{"compound": "a-SiO2 with a surface OH coverage of 4.1 per nm²", "system": "reaction Mo(cht)(CO)3 → Mo(cht)(CO)2* + CO (Mo(cht)(CO)3 = tricarbonyl(cycloheptatriene)molybdenum), A = 1.45 nm² per cell", "method": "r2SCAN+rVV10", "remark": "one patch of a glass that a learned potential made; the slab has a lower form", "Bader charge of the reacting O atom at the transition state [e]": -1.48, "Bader charge of the reacting Mo atom at the transition state [e]": 1.37, "Bader charge of the reacting C atom at the transition state [e]": 1.15}
{"compound": "gaseous InMe2(SiCl3)⁺", "system": "doublet, cation of: dimethyl(trichlorosilyl)indium", "method": "ωB97X-D3(BJ)", "ZPE [eV]": 2.126}
{"compound": "amorphous Al2O3 film on amorphous SiO2", "system": "Si atom (bonded to 4 O at 1.60 to 1.63 Å; 6.1 Å into the amorphous SiO2 from the interface) in a stack", "method": "PBEsol ΔSCF on HSE06 geometries", "remark": "atoms' shifts narrowly missed their lab check; one small model of the interface; the frozen core made Si's shifts 12% too large in test molecules", "ΔEB(Si 2p) referenced to the average line position inside the a-SiO2 layer [eV]": -0.10, "Si 2p binding energy shift without final-state screening, measured from the average line inside the amorphous SiO2 [eV]": -0.09, "final-state part of the Si 2p CLS (vs. a-SiO2 interior mean) [eV]": -0.01}
{"compound": "MeNCH2 adsorbed on bare Cu(111)", "system": "non-dissociative adsorption, θ = 1.14 nm⁻²", "method": "rev-vdW-DF2", "remark": "the same calculation in r2SCAN+rVV10 missed its lab check", "adsorption energy E_ads (negative = exothermic) [eV]": -0.78}
{"compound": "Al(111) (clean surface)", "system": "surface Al atom (bonded to 8 Al, and to O of the adsorbate; 0.3 Å above the adsorbate-free surface's top heavy atom; one of 2 alike) beside intact adsorbed acetic acid, surface concentration Γ = 0.91 nm⁻²", "method": "r2SCAN+rVV10", "min. Al-Al bond distance [Å]": 2.74, "longest Al-Al bond distance [Å]": 3.01, "d(Al–O_ads) [Å]": 1.80}
{"compound": "o-HfO2 (Pca2₁, polar) with 3.12% of O sites vacant and uncompensated", "system": "+2% biaxially strained (111) film, modeled with a cell of Hf32O62", "method": "DFT-PBEsol", "remark": "not checked against measurements", "average low-frequency dielectric constant at constant strain": 24.8, "clamped out-of-plane dielectric constant of the film (static)": 22.9, "mean optical dielectric constant": 5.54, "static k value along the long a-axis at fixed strain": 21.7, "clamped static relative permittivity along b": 27.5, "εc at fixed strain (static, polar axis)": 25.3}
{"compound": "silicon", "system": "(v_Si + Al_Si) complex, charge -1, spin 1, about D3d symmetry, nucleus: Si with 3 Si at 2.35 to 2.41 Å and 1 Al at 2.76 Å, with the most spin, mean of 6 alike", "method": "r2SCAN on HSE06 geometries", "remark": "the ground state is unsure", "net spin within the atom's Voronoi cell [electrons]": 0.175}
{"compound": "Mo(C6H6)2(a) → Mo(C6H6)(a) + C6H6(a) on Mo(110) precovered with 4.6 × 10¹⁴ NH/cm²", "system": "in-plane cell area 1.75 nm²", "method": "r2SCAN+rVV10//rev-vdW-DF2", "remark": "the same calculation in rev-vdW-DF2 missed its lab check on clean surfaces' barriers; the saddle is mainly another motion than the bond's breaking", "Ea from the adsorbed reactant [eV]": 1.21}